Relaxed structures from a DFT study of these cases:
- an O vacancy with added H near the interface of SiO2 on the polar faces of Al0.25Ga0.75N
- an O vacancy near the interface of SiO2 on the polar faces of Al0.25Ga0.75N

They can include metastable forms and reference structures, such as a clean host or a free molecule. Learned potentials proposed many of the starting structures, and made any amorphous part.

A periodic cell (Al20Ga59H7N75O72Si33, charge -1), relaxed in HSE06:
266
Lattice="11.4786 0 0 -0.4415 11.4701 0 0.8757 -0.6175 24.9292" pbc="T T T"
N 2.261 8.851 0.44
N 8.454 7.193 0.504
N 4.577 11.063 0.58
N 9.352 4.167 0.672
N 6.194 4.901 0.734
N 3.25 5.727 0.706
N 0.115 6.457 0.687
N 5.386 7.936 0.681
N 0.984 3.405 0.836
N 10.711 9.573 0.829
N 7.736 10.325 0.827
N 1.83 0.42 0.854
N 10.322 1.145 0.915
N 7.169 1.912 0.857
N 4.078 2.706 0.944
Ga 7.979 5.416 1.246
Ga 10.251 7.724 1.23
Ga 4.05 9.302 1.212
Ga 6.745 0.091 1.341
Ga 3.694 0.856 1.3
Ga 11.104 4.711 1.324
Ga 1.874 7.042 1.254
Ga 7.172 8.521 1.308
Al 1.004 10.074 1.274
Al 0.542 1.666 1.444
Ga 8.957 2.403 1.388
Ga 2.734 3.987 1.418
Al 4.971 6.181 1.369
Al 9.438 10.864 1.418
Ga 5.853 3.179 1.491
N 7.966 5.465 3.223
N 1.909 7.03 3.234
N 10.212 7.736 3.197
N 7.09 8.501 3.245
N 4.041 9.241 3.203
N 1.038 10 3.184
N 6.703 0.104 3.284
N 3.661 0.871 3.268
N 0.565 1.664 3.302
N 8.905 2.425 3.325
N 2.743 4.018 3.346
N 11.105 4.711 3.264
N 4.939 6.236 3.264
N 9.377 10.811 3.284
N 5.838 3.224 3.397
Ga 10.714 9.519 3.845
Ga 1.885 0.346 3.865
Ga 10.256 1.143 3.899
Ga 7.139 1.891 3.949
Ga 4.051 2.671 3.938
Ga 0.964 3.458 3.932
Ga 9.326 4.229 3.904
Al 6.249 4.993 3.909
Al 3.193 5.77 3.903
Ga 0.103 6.5 3.864
Ga 8.446 7.238 3.874
Al 5.351 8.005 3.861
Al 2.316 8.775 3.87
Ga 7.591 10.292 3.896
Ga 4.5 11.035 3.908
N 1.854 0.363 5.802
N 10.232 1.139 5.821
N 9.362 4.243 5.841
N 6.238 4.996 5.795
N 3.148 5.783 5.801
N 0.113 6.479 5.828
N 8.436 7.267 5.813
N 5.322 8.049 5.767
N 2.319 8.762 5.785
N 10.686 9.536 5.78
N 7.533 10.332 5.839
N 7.101 1.862 5.875
N 4.024 2.669 5.872
N 0.917 3.472 5.855
N 4.501 11.025 5.867
Ga 0.525 1.648 6.44
Ga 8.897 2.424 6.421
Al 11.104 4.726 6.433
Al 1.85 7.018 6.426
Ga 10.215 7.764 6.429
Ga 0.968 10.05 6.434
Ga 9.341 10.811 6.414
Al 6.67 0.107 6.452
Ga 3.607 0.862 6.482
Ga 5.806 3.212 6.473
Ga 2.699 3.988 6.454
Ga 7.993 5.487 6.492
Ga 4.925 6.267 6.5
Ga 7.089 8.528 6.47
Al 4.043 9.272 6.454
N 6.64 0.128 8.33
N 8.873 2.423 8.326
N 11.096 4.703 8.307
N 1.845 7.018 8.326
N 9.321 10.811 8.332
N 3.559 0.908 8.442
N 0.532 1.615 8.366
N 5.759 3.259 8.416
N 2.723 3.96 8.387
N 7.934 5.468 8.43
N 10.168 7.784 8.355
N 7.036 8.502 8.418
N 4.055 9.249 8.369
N 0.945 10.119 8.375
N 4.963 6.264 8.485
Ga 10.195 1.142 8.944
Al 4.02 2.71 8.945
Ga 11.51 6.507 8.916
Al 1.803 0.387 9.014
Ga 7.103 1.928 8.968
Ga 0.939 3.415 9.005
Ga 9.32 4.199 8.978
Ga 2.245 8.825 8.991
Ga 10.645 9.56 9.023
Ga 7.544 10.313 8.953
Ga 4.465 11.048 9.022
Al 6.232 4.975 9.13
Ga 3.172 5.734 9.054
Ga 8.414 7.258 9.079
Al 5.329 8.029 9.127
N 10.158 1.174 10.842
N 3.99 2.729 10.796
N 11.535 6.542 10.823
N 7.537 10.332 10.85
N 1.789 0.427 10.926
N 7.136 1.93 10.875
N 0.905 3.351 10.934
N 9.346 4.149 10.877
N 2.167 8.806 10.941
N 10.611 9.59 10.945
N 3.101 5.785 11.047
N 8.42 7.252 11.015
N 4.411 11.024 11.027
N 6.242 4.95 11.089
N 5.268 8.087 11.078
Al 1.757 7.033 11.243
Ga 3.589 0.957 11.294
Ga 11.116 4.723 11.435
Ga 6.672 0.163 11.514
Al 8.874 2.414 11.521
Ga 9.274 10.871 11.47
Al 0.378 1.618 11.573
Ga 5.751 3.097 11.568
Ga 7.127 8.583 11.633
Ga 2.644 3.921 11.653
Ga 8.104 5.428 11.684
Ga 10.204 7.792 11.691
Al 3.864 9.283 11.693
Ga 0.848 10.143 11.708
Ga 4.916 6.256 11.787
O 5.269 2.116 13.081
H 8.901 2.389 13.093
H 2.747 3.765 13.173
O 11.479 5.126 13.162
H 10.458 7.845 13.207
O 7.089 0.049 13.25
O 3.137 9.173 13.286
O 8.8 5.299 13.368
O 7.572 9.003 13.364
O 0.398 10.631 13.457
O 9.249 11.069 13.501
O 5.097 6.23 13.614
Si 11.3 0.415 13.696
Si 7.659 10.5 13.943
Si 10.204 5.086 14.128
Si 5.424 2.322 14.67
O 6.55 3.497 14.862
O 10.305 3.651 14.906
Si 3.328 9.176 14.889
Si 4.477 6.313 15.095
O 4.494 10.266 15.051
O 11.274 1.16 15.157
O 3.942 2.687 15.206
O 3.272 5.219 15.21
O 10.362 6.27 15.252
O 3.791 7.731 15.375
O 1.373 3.268 15.484
O 7.148 10.539 15.491
O 5.913 1.117 15.622
Si 11.346 2.711 15.697
Si 2.886 3.756 15.767
O 2.045 9.471 15.857
Si 5.63 11.012 15.895
O 8.09 5.353 16.068
Si 7.379 3.881 16.186
O 5.524 6.203 16.36
Si 9.242 6.484 16.37
O 8.864 8.072 16.53
O 8.395 2.73 16.683
O 11.05 9.581 16.7
Si 1.118 9.339 17.172
O 10.904 2.756 17.276
O 3.051 3.817 17.355
O 6.292 3.982 17.396
Si 9.615 9.238 17.387
O 5.27 10.626 17.421
O 8.659 10.52 17.691
Si 5.922 5.509 17.78
O 9.8 6.109 17.84
Si 9.418 2.725 17.944
O 1.208 7.911 17.991
O 1.573 10.509 18.221
O 7.234 6.037 18.625
Si 3.302 4.586 18.723
O 4.63 5.521 18.74
O 9.266 1.393 18.828
O 9.017 3.954 18.946
O 10.027 8.772 18.889
Si 5.6 -0.438 18.973
Si 8.657 -0.081 19.008
O 2.047 5.551 19.017
Si 8.773 5.561 18.962
O 4.631 0.855 19.151
O 7.097 0.019 19.336
Si 1.571 7.055 19.335
Si 1.817 -0.408 19.732
O 3.515 3.383 19.759
O 4.654 9.725 19.827
O 2.189 1.154 19.906
O 2.802 7.826 20.04
Si 3.675 1.817 20.053
Si 10.119 9.713 20.208
O 11.347 10.751 20.191
O 8.822 10.647 20.315
O 9.203 6.227 20.366
O 11.812 6.826 20.39
Si 3.441 9.132 20.737
O 2.327 10.297 20.785
Si 10.389 7.013 21.131
O 10.199 8.602 21.354
O 4.346 1.887 21.514
O 5.772 -0.257 22.112
O 3.699 8.702 22.294
Si 5.233 1.156 22.615
O 10.203 6.448 22.679
O 5.331 4.194 23.223
O 1.581 7.311 23.223
O 6.185 8.631 23.16
O 11.487 4.237 23.293
O 2.739 4.721 23.327
O 6.418 1.941 23.392
O 10.163 1.918 23.373
O 8.758 4.1 23.363
O 7.418 6.266 23.398
O 1.518 0.884 23.493
O 4.688 6.61 23.53
O 8.754 8.339 23.537
Si 2.694 8.399 23.549
Ga 5.997 10.359 23.539
O 8.177 -0.558 23.568
O 10.309 10.361 23.617
O 4.099 0.654 23.739
Ga 6.997 3.724 23.721
Ga 1.168 5.577 23.667
Si 8.971 6.761 23.693
O 1.975 9.871 23.652
Si 10.183 3.461 23.787
Si 4.187 5.086 23.835
Si 6.155 7.232 23.836
Ga 11.25 0.602 23.867
Si 2.683 -0.051 24.027
Si 8.838 9.862 23.99
H 1.886 2.771 24.742
H 11.533 9.054 24.74
H 7.999 1.264 24.764
H 5.046 2.132 24.862

A periodic cell (Al20Ga59H6N75O73Si33), relaxed in r2SCAN:
266
Lattice="11.4786 0 0 -0.4415 11.4701 0 0.8757 -0.6175 24.9292" pbc="T T T"
N 2.248 8.91 0.434
N 8.459 7.264 0.501
N 4.578 11.128 0.58
N 9.348 4.228 0.687
N 6.193 4.964 0.741
N 3.241 5.785 0.727
N 0.106 6.517 0.711
N 5.388 7.994 0.69
N 1.831 0.481 0.845
N 10.714 9.648 0.835
N 7.74 10.384 0.799
N 10.322 1.2 0.923
N 7.17 1.969 0.861
N 0.977 3.465 0.854
N 4.075 2.769 0.953
Ga 10.249 7.797 1.244
Ga 4.046 9.364 1.216
Ga 3.694 0.919 1.32
Ga 7.978 5.484 1.26
Ga 1.867 7.103 1.274
Ga 7.172 8.59 1.321
Al 1.005 10.14 1.301
Ga 6.747 0.149 1.352
Ga 8.956 2.461 1.407
Ga 2.727 4.046 1.445
Ga 11.097 4.771 1.355
Al 4.966 6.242 1.386
Al 9.428 10.926 1.435
Al 0.542 1.725 1.461
Ga 5.853 3.239 1.502
N 7.956 5.538 3.244
N 10.202 7.816 3.213
N 4.028 9.314 3.212
N 1.024 10.077 3.211
N 6.697 0.174 3.298
N 3.649 0.938 3.284
N 0.556 1.732 3.325
N 8.898 2.493 3.347
N 11.098 4.782 3.297
N 4.93 6.306 3.283
N 1.9 7.106 3.253
N 7.081 8.58 3.263
N 9.361 10.886 3.303
N 5.831 3.29 3.409
N 2.734 4.084 3.372
Ga 1.877 0.421 3.908
Ga 10.248 1.212 3.932
Ga 9.314 4.3 3.929
Al 6.235 5.06 3.929
Al 3.181 5.84 3.922
Ga 0.092 6.582 3.883
Ga 8.438 7.315 3.893
Al 5.338 8.081 3.877
Al 2.306 8.853 3.895
Ga 10.696 9.599 3.877
Ga 7.581 10.37 3.936
Ga 4.491 11.107 3.933
Ga 7.13 1.962 3.976
Ga 4.045 2.734 3.963
Ga 0.958 3.525 3.967
N 6.212 5.063 5.821
N 3.126 5.863 5.82
N 0.095 6.576 5.85
N 8.422 7.351 5.838
N 5.299 8.137 5.786
N 2.305 8.847 5.813
N 10.652 9.627 5.818
N 1.839 0.445 5.85
N 10.219 1.219 5.862
N 7.092 1.943 5.91
N 4.015 2.733 5.895
N 0.907 3.554 5.901
N 9.348 4.322 5.876
N 7.516 10.423 5.887
N 4.487 11.109 5.891
Al 11.093 4.828 6.445
Al 6.637 0.197 6.502
Ga 3.601 0.936 6.55
Ga 0.508 1.727 6.486
Ga 8.882 2.5 6.454
Ga 5.781 3.276 6.524
Ga 2.714 4.061 6.483
Ga 7.963 5.572 6.499
Ga 4.9 6.352 6.512
Al 1.835 7.104 6.453
Ga 10.198 7.854 6.468
Ga 7.065 8.611 6.486
Al 4.026 9.37 6.502
Ga 0.941 10.124 6.467
Ga 9.32 10.903 6.479
N 11.085 4.841 8.326
N 6.595 0.241 8.383
N 0.502 1.713 8.439
N 8.87 2.515 8.379
N 2.749 4.036 8.419
N 7.892 5.562 8.444
N 1.825 7.108 8.357
N 10.143 7.892 8.413
N 7.003 8.59 8.435
N 4.035 9.358 8.422
N 0.886 10.185 8.402
N 9.28 10.933 8.429
N 3.534 0.975 8.5
N 5.73 3.307 8.477
N 4.932 6.353 8.488
Ga 0.956 3.555 8.943
Ga 9.305 4.32 8.938
Ga 10.168 1.254 9.024
Ga 7.099 2.011 9.023
Ga 11.508 6.64 8.974
Ga 2.222 8.928 9.012
Ga 7.465 10.407 8.976
Al 1.799 0.434 9.059
Al 3.987 2.741 9.099
Al 6.169 5.047 9.116
Ga 3.154 5.825 9.092
Ga 8.378 7.362 9.079
Al 5.292 8.109 9.149
Ga 10.597 9.668 9.114
Ga 4.431 11.163 9.213
N 9.341 4.321 10.838
N 1.593 0.419 10.896
N 3.968 2.786 10.947
N 0.926 3.509 10.87
N 11.539 6.69 10.921
N 7.438 10.418 10.859
N 7.222 2.048 10.963
N 8.369 7.354 11.033
N 2.127 8.951 10.954
N 10.147 1.374 11.102
N 6.171 5.014 11.058
N 3.081 5.901 11.078
N 5.243 8.115 11.105
N 10.467 9.693 11.085
Al 0.473 1.772 11.215
N 4.466 11.079 11.195
Al 1.787 7.184 11.338
Ga 11.127 4.861 11.363
Ga 7.982 5.54 11.516
Ga 9.104 11.037 11.532
Al 8.871 2.682 11.564
Ga 5.719 3.135 11.556
Ga 7.054 8.678 11.633
Ga 6.682 0.3 11.679
Ga 2.671 4.012 11.695
Al 3.859 9.342 11.712
Ga 0.76 10.225 11.716
Ga 4.877 6.307 11.842
Ga 10.127 7.871 11.768
Ga 3.434 0.969 12.176
O 8.313 0.139 13.103
O 5.729 1.864 13.07
O 11.391 4.857 13.145
H 2.52 4.063 13.211
O 3.151 8.7 13.249
O 8.362 5.099 13.317
H 10.268 7.736 13.3
O 8.937 3.719 13.384
O 7.46 9.005 13.414
O 0.332 10.331 13.6
O 5.061 6.107 13.695
Si 10.37 4.267 14.174
Si 7.848 10.36 14.174
Si 5.479 2.276 14.605
O 10.738 2.774 14.685
O 4.017 2.891 14.818
Si 3.383 9.008 14.804
O 4.325 10.319 14.76
O 9.39 10.343 14.786
O 6.591 3.415 14.889
Si 10.977 10.65 14.895
Si 4.489 6.241 15.196
O 3.134 5.305 15.339
O 10.35 5.375 15.358
O 6.846 10.595 15.423
O 4.073 7.767 15.538
O 11.779 0.593 15.604
O 5.677 1.112 15.704
O 1.573 3.014 15.703
Si 3.016 3.736 15.737
O 2.088 9.317 15.777
Si 5.33 10.985 15.82
Si 11.68 2.203 15.863
O 7.961 5.279 16.098
Si 7.385 3.756 16.221
O 9.182 7.76 16.227
Si 9.315 6.119 16.332
O 11.149 9.558 16.343
O 8.563 2.699 16.541
O 5.463 5.94 16.497
Si 9.648 9.048 17.09
Si 1.229 9.226 17.119
O 11.01 2.495 17.323
O 3.475 3.654 17.272
O 4.826 10.471 17.269
O 8.578 10.218 17.392
O 6.385 3.745 17.497
Si 9.474 2.514 17.877
Si 5.946 5.262 17.902
O 9.803 5.914 17.855
O 1.224 7.818 17.919
O 1.488 10.454 18.134
O 9.184 1.097 18.576
O 10.227 8.71 18.56
Si 8.535 -0.365 18.71
Si 3.338 4.414 18.677
O 2.063 5.415 18.722
O 7.277 5.803 18.716
Si 4.96 10.905 18.83
O 9.09 3.7 18.931
O 4.706 5.257 18.935
O 6.971 -0.233 18.953
Si 8.819 5.312 18.997
O 4.557 0.795 19.086
Si 1.611 6.875 19.238
O 3.201 3.211 19.714
Si 1.259 10.891 19.71
O 4.488 9.666 19.778
O 2.893 7.556 19.943
O 2.184 0.91 20.046
Si 10.07 9.554 19.965
O 8.655 10.304 19.996
O 11.172 10.725 20.03
Si 3.612 1.701 20.063
O 11.871 6.656 20.316
O 9.303 5.956 20.386
Si 3.349 8.928 20.682
O 2.041 9.879 20.67
Si 10.448 6.853 21.091
O 10.173 8.444 21.095
O 4.417 1.914 21.433
O 5.742 -0.247 22.101
O 3.66 8.604 22.237
Si 5.262 1.199 22.594
O 10.242 6.467 22.68
O 1.507 7.39 23.243
O 6.175 8.682 23.163
O 6.478 1.967 23.34
O 5.295 4.168 23.272
O 11.496 4.271 23.3
O 2.725 4.804 23.326
O 10.152 1.964 23.384
O 8.758 4.151 23.361
O 7.439 6.33 23.393
O 8.188 -0.51 23.514
O 1.52 0.947 23.477
O 4.723 6.623 23.529
Si 2.669 8.443 23.544
O 8.812 8.4 23.465
Ga 6.005 10.415 23.546
O 2.055 9.96 23.579
O 10.328 10.421 23.56
O 4.098 0.777 23.716
Ga 6.998 3.759 23.732
Ga 1.147 5.636 23.699
Si 8.995 6.823 23.685
Si 10.181 3.509 23.801
Si 6.167 7.281 23.844
Ga 11.257 0.658 23.878
Si 4.18 5.122 23.858
Si 2.702 0.031 24.018
Si 8.857 9.919 23.954
H 11.532 9.117 24.742
H 8.007 1.326 24.764
H 1.877 2.844 24.757
H 5.01 2.203 24.869

A periodic cell (Al20Ga59H7N75O73Si33, net moment 1 μB), relaxed in r2SCAN:
267
Lattice="11.4786 0 0 -0.4415 11.4701 0 0.8757 -0.6175 24.9292" pbc="T T T"
N 2.292 8.833 0.439
N 8.49 7.163 0.487
N 4.619 11.054 0.579
N 9.406 4.145 0.691
N 6.235 4.886 0.73
N 3.282 5.715 0.73
N 0.152 6.442 0.708
N 5.417 7.922 0.68
N 1.03 3.388 0.848
N 10.751 9.557 0.841
N 7.781 10.313 0.835
N 1.876 0.41 0.858
N 10.369 1.123 0.924
N 7.223 1.894 0.861
N 4.128 2.691 0.947
Ga 8.023 5.394 1.247
Ga 10.285 7.707 1.233
Ga 4.09 9.291 1.21
Ga 6.79 0.075 1.343
Ga 3.741 0.842 1.303
Ga 11.153 4.694 1.344
Ga 1.911 7.029 1.271
Ga 7.216 8.504 1.301
Al 1.048 10.061 1.279
Ga 9.01 2.381 1.406
Ga 2.782 3.967 1.429
Al 5.016 6.163 1.371
Al 9.48 10.846 1.433
Al 0.589 1.649 1.454
Ga 5.907 3.166 1.486
N 8.032 5.444 3.239
N 10.271 7.718 3.212
N 4.104 9.222 3.215
N 1.099 9.981 3.196
N 6.773 0.083 3.295
N 3.724 0.85 3.278
N 0.624 1.641 3.317
N 8.973 2.4 3.348
N 11.169 4.687 3.288
N 5.005 6.214 3.274
N 1.969 7.012 3.257
N 7.157 8.48 3.252
N 9.442 10.791 3.306
N 5.908 3.202 3.402
N 2.805 3.993 3.361
Ga 1.948 0.326 3.873
Ga 10.323 1.119 3.928
Ga 4.122 2.65 3.94
Ga 1.029 3.431 3.947
Ga 9.389 4.206 3.922
Al 6.317 4.971 3.916
Al 3.26 5.746 3.905
Ga 0.161 6.48 3.875
Ga 8.512 7.217 3.889
Al 5.422 7.984 3.86
Al 2.38 8.759 3.88
Ga 10.78 9.499 3.861
Ga 7.659 10.269 3.912
Ga 4.572 11.017 3.911
Ga 7.207 1.869 3.962
N 1.938 0.339 5.82
N 6.324 4.971 5.813
N 3.232 5.755 5.809
N 0.185 6.45 5.85
N 8.523 7.244 5.845
N 5.414 8.025 5.775
N 2.404 8.738 5.808
N 10.775 9.511 5.81
N 10.319 1.11 5.863
N 7.19 1.836 5.899
N 4.114 2.647 5.881
N 0.994 3.442 5.878
N 9.441 4.213 5.87
N 7.622 10.307 5.871
N 4.598 11.006 5.88
Al 1.927 6.982 6.419
Al 4.141 9.254 6.448
Ga 9.431 10.778 6.446
Al 6.765 0.085 6.48
Ga 3.7 0.839 6.475
Ga 0.617 1.62 6.471
Ga 8.98 2.396 6.453
Ga 5.898 3.185 6.485
Ga 2.781 3.958 6.452
Al 11.182 4.695 6.452
Ga 8.079 5.461 6.514
Ga 5.011 6.245 6.499
Ga 10.303 7.742 6.457
Ga 7.175 8.504 6.493
Ga 1.057 10.03 6.453
N 11.185 4.667 8.337
N 1.931 6.96 8.322
N 6.762 0.105 8.378
N 3.674 0.884 8.432
N 0.652 1.576 8.415
N 8.979 2.383 8.374
N 5.867 3.226 8.441
N 2.812 3.918 8.389
N 10.279 7.77 8.405
N 4.18 9.23 8.364
N 1.069 10.093 8.421
N 9.441 10.766 8.384
N 8.037 5.443 8.468
N 5.062 6.245 8.497
N 7.135 8.479 8.46
Al 4.118 2.675 8.94
Ga 0.12 6.463 8.941
Ga 2.382 8.758 8.917
Al 1.959 0.368 9.047
Ga 10.311 1.101 8.972
Ga 7.209 1.907 9.022
Ga 1.034 3.39 9.035
Ga 9.418 4.164 9.018
Ga 3.275 5.683 9.03
Ga 7.66 10.28 9
Ga 4.562 11.041 9.025
Al 6.322 4.949 9.132
Ga 8.517 7.239 9.103
Al 5.424 8.007 9.149
Ga 10.78 9.536 9.074
N 4.088 2.726 10.777
N 10.303 1.118 10.878
N 9.435 4.101 10.93
N 0.156 6.488 10.866
N 2.364 8.685 10.855
N 7.696 10.289 10.92
N 1.993 0.388 10.998
N 7.257 1.913 10.974
N 0.995 3.307 10.981
N 3.205 5.72 11.019
N 8.539 7.242 11.045
N 4.535 11.022 11.017
N 6.318 4.93 11.095
N 5.345 8.077 11.145
N 10.83 9.577 11.075
Al 1.877 6.952 11.188
Ga 6.796 0.111 11.522
Ga 3.806 1 11.507
Ga 11.201 4.671 11.519
Ga 9.436 10.83 11.534
Al 0.553 1.539 11.561
Al 9.023 2.367 11.557
Ga 5.822 3.08 11.577
Ga 1.181 10.051 11.575
Ga 2.751 3.889 11.654
Ga 8.164 5.406 11.661
Ga 10.333 7.739 11.742
Ga 7.221 8.538 11.686
Al 3.946 9.335 11.658
Ga 4.977 6.213 11.798
O 5.073 1.97 13.031
O 2.677 9.753 13.108
O 11.717 0.954 13.18
H 2.801 3.78 13.173
O 6.948 -0.068 13.293
O 9.31 2.128 13.25
O 11.394 5.133 13.26
H 10.54 7.853 13.256
O 8.697 5.255 13.377
O 7.53 8.909 13.456
O 4.989 6.031 13.626
O 9.092 11.032 13.74
Si 10.299 1.078 13.96
Si 7.507 10.405 14.041
Si 10.088 5.233 14.186
Si 5.208 2.267 14.641
O 3.271 7.694 14.608
Si 3.008 9.279 14.679
O 6.386 3.41 14.762
O 4.402 10.038 14.908
Si 4.139 6.357 14.957
O 3.735 2.713 15.143
O 10.155 3.997 15.222
O 2.997 5.228 15.243
O 10.103 6.547 15.172
O 10.627 1.453 15.496
O 5.615 1.013 15.564
O 6.928 10.472 15.563
O 1.155 3.233 15.679
Si 2.69 3.744 15.818
O 1.894 9.547 15.821
O 7.755 5.588 15.888
Si 5.381 10.912 15.854
Si 11.068 2.949 16.009
Si 7.122 4.073 16.057
O 5.042 6.591 16.326
Si 8.952 6.666 16.283
O 8.641 8.264 16.517
O 10.925 9.657 16.646
O 8.132 3.006 16.736
O 5.92 4.273 17.133
Si 0.972 9.392 17.164
Si 9.476 9.391 17.349
O 4.893 10.557 17.346
O 2.975 3.775 17.387
O 10.623 3.059 17.576
O 8.615 10.743 17.629
Si 5.583 5.77 17.654
O 9.467 6.176 17.741
O 1.073 7.929 17.905
Si 9.066 2.964 18.073
O 1.442 10.531 18.24
O 6.914 6.283 18.483
Si 3.128 4.606 18.742
O 4.381 5.64 18.717
O 9.878 8.907 18.848
Si 5.372 -0.463 18.899
O 8.877 1.588 18.877
Si 8.424 5.782 18.919
Si 8.473 0.036 18.96
O 1.821 5.534 18.965
O 4.483 0.885 19.097
O 8.571 4.166 19.062
O 6.899 -0.072 19.169
Si 1.378 7.06 19.269
Si 1.69 -0.376 19.765
O 3.398 3.432 19.807
O 4.45 9.722 19.785
O 2.104 1.175 19.968
O 2.602 7.808 20.011
Si 3.59 1.851 20.069
Si 9.956 9.836 20.186
O 11.193 10.867 20.182
O 8.897 6.495 20.285
O 11.571 6.882 20.261
O 8.659 10.78 20.269
Si 3.271 9.1 20.717
O 2.15 10.263 20.816
Si 10.185 7.119 21.053
O 10.046 8.712 21.323
H 7.207 3.756 21.438
O 4.363 1.887 21.483
O 5.778 -0.278 22.079
O 3.643 8.646 22.239
Si 5.255 1.147 22.585
O 10.108 6.445 22.557
O 6.149 8.621 23.15
O 1.539 7.318 23.239
O 5.308 4.119 23.279
O 11.493 4.263 23.286
O 2.74 4.707 23.346
O 6.469 1.908 23.356
O 10.193 1.91 23.381
O 8.803 4.126 23.41
O 7.397 6.236 23.386
O 1.543 0.877 23.491
O 4.692 6.579 23.527
Si 2.69 8.38 23.545
Ga 6.019 10.359 23.519
O 8.206 -0.581 23.553
O 8.737 8.308 23.566
O 10.339 10.337 23.607
O 4.127 0.66 23.725
Ga 7.023 3.71 23.681
Ga 1.181 5.578 23.683
Si 8.958 6.718 23.673
O 2.005 9.866 23.66
Si 10.223 3.452 23.806
Si 6.152 7.222 23.832
Ga 11.277 0.582 23.873
Si 4.189 5.062 23.861
Si 2.717 -0.053 24.027
Si 8.868 9.839 23.99
H 11.571 9.03 24.749
H 8.063 1.251 24.764
H 1.934 2.765 24.751
H 5.086 2.126 24.862
